First-principles data

RuCoNi in Cm, No. 8, -1.2% equibiaxial strain in (100) by GGA-PBEsol → maximum first-shell Ni–neighbour separation r_max 2.548 angstrom, strain perpendicular to the (100) plane 1.315 %
orthorhombic nickel germanide, +2% equibiaxial strain in (010) by GGA-PBE → maximum first-shell Ni–neighbour separation r_max 2.838 angstrom, strain perpendicular to the (010) plane -2.769 %